a-SiO2 surface at a coverage of 4.1 OH/nm², band of the O-C stretch of CH3 bonded to O (mixed with the Si-O stretch of O bonded to C and Si; 3 modes per cell) at the reacting site after the step O-H* + Si(nPr)(OMe)3 → O-Si(OMe)3* + C3H8, 1.5 nm² supercell by rev-vdW-DF2 (remark: not checked against measurements; one small patch, and a learned potential made the glass; the product may have lower forms) -> infrared intensity per cell for polarization perpendicular to the surface 250 km/mol